Simulation summary

rev-vdW-DF2//r2SCAN+rVV10 gives the reaction O-H* + (O)2ZrCl2* → (O)3ZrCl* + HCl (later ligand exchange; following O-H* + ZrCl4 → O-ZrCl3* + HCl and then O-H* + O-ZrCl3* → (O)2ZrCl2* + HCl; the grafted Zr is bonded to two O and one OH of the surface) on amorphous SiO2 with 4.1 OH per nm² (1.45 nm² cell) (remark: r2SCAN+rVV10 missed its lab check on barriers; one patch of a glass that a learned potential made) an E_a of 0.88 eV, an E_a,rev (from adsorbed products) of 0.27 eV and an overall activation energy, largest rise from any state to a later one, with desorption included of 1.17 eV.